Ca2 Co1 Cu1 O4 (space group Cmmm, orthorhombic)
functional: SCAN+rVV10
remark: doubtful: it includes the strain energy of another functional's geometry
energy of mixing from CaCuO2 and CaCoO2 in the Cmmm structure: 12.35 meV/atom